{"formula": "ordered Cd₀.₅Zn₀.₅Se", "sg": "Cm", "xc": "Stillinger-Weber (force field)", "volume [Å³ per atom]": 25.1}